AlCl3 (C2/m, No. 12), (111) slab
functional: r²SCAN+rVV10
surface formation energy: 0.21 J m⁻²